Within ωB97X-D3(BJ), the encounter complex in the gas-phase protolytic reaction of BCl3 with CH3CH2OH yielding BCl2OCH2CH3 and HCl (singlet) is found to have a B-Cl bond length (bond that breaks during the reaction) of 1.82 angstrom, a boron-chlorine bond order from Mayer analysis for the bond that the reaction breaks of 1.18, a H-O bond length (bond that breaks during the reaction) of 0.97 angstrom, a hydrogen-oxygen bond order from Mayer analysis for the bond that the reaction breaks of 0.91, a distance between the B and O atoms that become bonded in the reaction of 1.61 angstrom and a Mayer bond order of the B–O bond formed in the reaction of 0.70.

Within ωB97X-D3(BJ), the gas-phase TS for protolytic formation of BCl(OH)2 from BCl2OH and H2O with release of HCl (singlet path) is found to have an interatomic distance R(B-Cl) of the cleaving bond of 2.31 angstrom, a Mayer bond index of the breaking B···Cl bond of 0.56, an interatomic distance R(H-O) of the cleaving bond of 1.15 angstrom, a Mayer bond index of the breaking H···O bond of 0.52, a B···O separation in the nascent bond of 1.50 angstrom and a Mayer bond order of the forming B-O bond of 0.95.

Within ωB97X-V, the encounter complex for gas-phase conversion of MoHCl4 and BH3 into MoH2Cl3 and BH2Cl by ligand exchange (doublet) is found to have a distance between the B and Cl atoms that become bonded in the reaction of 3.14 angstrom and a Mayer bond order of the B–Cl bond formed in the reaction of 0.00.

Within ωB97X-D3(BJ), the encounter complex for gas-phase conversion of TiHCl3 and BH3 into TiH2Cl2 and BH2Cl by ligand exchange (singlet) is found to have a distance between the B and Cl atoms that become bonded in the reaction of 3.51 angstrom and a Mayer bond order of the B–Cl bond formed in the reaction of 0.00.